DFT results

uncovered (111) face of rhodium, surface Rh atom (bonded to H and 9 Rh, and to C of the adsorbate; 0.1 Å above the adsorbate-free surface's top heavy atom) beside intact adsorbed CH2, surface coverage 1.01 nm⁻² by r2SCAN ΔSCF on r2SCAN+rVV10 geometries (remark: at best metastable, as a reacted form is lower) -> Rh 3d5/2 binding energy (referenced to the Fermi level, calibrated to one measured line) 307.14 eV, ΔEB(Rh 3d5/2) relative to the substrate line -0.08 eV, initial-state component of the Rh 3d5/2 binding energy shift with respect to the substrate line -0.20 eV, final-state contribution to the Rh 3d5/2 core-level shift relative to the substrate peak 0.12 eV